DFT results

[r2SCAN] (11-22) symmetric tilt grain boundary about [1-100] in h.c.p. Ru, boundary-normal tension at 0 K under lateral constraint, 44-site bicrystal (narrowest 4.7 Å across), GB-to-GB distance 13 Å, 450 eV cutoff energy, strain relative to the clean cell's length: most-stretched Ru–Ru bond length at 0% strain = 2.70 Å, radius of the largest cavity at a strain of 0%, from its centre to the nearest nucleus = 2.0 Å